First-principles data

Boltzmann equation in PET-OMAD, on a structure that the potential relaxed and DFT didn't predicts that cubic Ba2MgWO6 (barium magnesium tungstate) (Fm-3m) (temperature: 300) has an off-diagonal fraction κOD/κL at 300 K (phonon Boltzmann transport, MLFF) of 5 %, a τ_4ph⁻¹/τ_tot⁻¹ for heat-carrying phonons at T = 300 K (machine-learned potential, Boltzmann equation) of 9 % and a thermal-conductivity-weighted median phonon mean free path at 300 K from the BTE with a machine-learning interatomic potential of 28.4 nm.